DFT results

Calculations on Cu₂GeS₃ (space group Imm2) (-1.5% [010] uniaxial strain) with vdW-DF-cx yield a density of electronic states g(E) within roughly 0.2 eV on either side of the Fermi level of 0.091 states/eV per atom, an E_strain of 1.175 meV atom⁻¹ and an applied uniaxial stress (σ > 0 for tension) of -1.406 GPa.
Calculations on CdSn₃ (space group I4/mmm) with PBEsol yield a ħω_p (directional average) of 8.886 eV, a free-carrier plasma energy in the ab plane of 8.694 eV, a c-axis Drude plasma frequency of 9.257 eV, an orientation-averaged ρλ product of 8.286 10⁻¹⁶ Ω m², an ab-plane ρ × λ of 8.703 10⁻¹⁶ Ω m² and a c-axis resistivity–mean free path product of 7.561 10⁻¹⁶ Ω m².